Q: What does r2SCAN meta-GGA give for FeCoB2 (Pmn21)?
A: The magnetization M is 0.33 Bohr magnetons per atom.

Task: estimate the r2SCAN meta-GGA result for BaAg3Au2 (P6/mmm).
Answer: absorption cross section per unit volume of a small sphere in water from 400 to 700 nm 40 μm²/μm³ and absorption cross section per unit volume of a small sphere in water from 700 to 1350 nm 6.1 μm²/μm³

Q: What does r2SCAN meta-GGA give for Sc6Ge2SbSe3 (C2/m)?
A: The reflectivity (450 nm) is 39 %, the reflectivity (550 nm) is 39 %, the reflectivity (633 nm) is 44 % and the reflectivity (650 nm) is 44 %.

Task: estimate the r2SCAN meta-GGA result for Zr2Pd3Ag (P4mm).
Answer: average atomic basin volume of zirconium from Bader analysis 13.4 Å3, average atomic basin volume of palladium from Bader analysis 19.8 Å3 and average atomic basin volume of silver from Bader analysis 19.3 Å3